Q: What does MS2 give for Ba2Ni2Pd2Sb3 (#119) (cell parameters taken from Ba2Pt2Pd2Sb3)?
A: The computed band gap is 0.00 eV.

Task: estimate the MVS result for BaSrMg2Ag2 (Fmm2).
Answer: density of states within about 0.4 eV of the Fermi level 0.622 states/eV per atom

Q: What does MACE-MPA-0 (machine-learned potential) give for CuGaTi2Se6 (#146)?
A: The lowest optical phonon at the zone centre (negative if imaginary) is 28.15 cm⁻¹.

Q: What does GGA-PBEsol give for Ti6O (P-31m) (+1% uniaxial strain along [0001])?
A: The density of states within about 0.2 eV of the Fermi level is 0.766 states/eV per atom, the energy relative to the unstrained cell is 1.151 meV/atom and the uniaxial stress, positive in tension is 2.281 GPa.

Task: estimate the LAK result for Rb2TiWN4 (#82) ((001) plane strained biaxially by -1%).
Answer: computed band gap 2.24 eV

Q: What does HISS give for CoIn2 (Fddd) (+0.75% uniaxial strain along [001])?
A: The computed band gap is 0.00 eV.

Q: What does PET-OMat-S (machine-learned potential) give for BaCuAg2In (I4mm) (+1.5% uniaxial strain along [001])?
A: The volume is 25.1 Å³/atom.

Task: estimate the GGA-PBEsol result for Nd2BiO2 (#139).
Answer: density of states within about 0.2 eV of the Fermi level 2.226 states/eV per atom, spin polarisation near the Fermi level 93.52 % and largest spin moment on one atom 2.896 μB

Q: What does PBEsol+SOC give for Mg2Fe3In (#166)?
A: The magnetic moment is 1.10 μB/atom.

Q: What does r²SCAN give for HfTiNbGe (P4mm)?
A: The elastic Debye temperature is 294.1 K.

Q: What does HSE give for Ga5Sb3Se3 (#25) (remark: doubtful: it includes the strain energy of another functional's geometry)?
A: The formation energy is -0.42 eV/atom.

Q: What does r²SCAN give for Ta2CoAl4 (#8)?
A: The density of states within about 0.2 eV of the Fermi level is 0.379 states/eV per atom, the spin polarisation near the Fermi level is -5.63 % and the largest spin moment on one atom is 1.462 μB.

Task: estimate the WC result for RbCoGaF6 (#162).
Answer: magnetic moment 0.36 μB/atom

Q: What does LDA give for AgSb2Se4 (#166) (remark: doubtful)?
A: The density of states within about 0.2 eV of the Fermi level is 0.454 states/eV per atom.

Task: estimate the GGA-PBEsol result for TiSiP (P4/nmm) (+0.5% uniaxial strain along [110]).
Answer: volume 14.4 Å³/atom

Task: estimate the optB88-vdW result for 4H-germanium (sheared by +3% between the [0001] and [11-20] axes) (remark: doubtful: differences from other cells or methods may come from unequal k-meshes, smearings or other settings).
Answer: lowest optical phonon at the zone centre (negative if imaginary) 45.64 cm⁻¹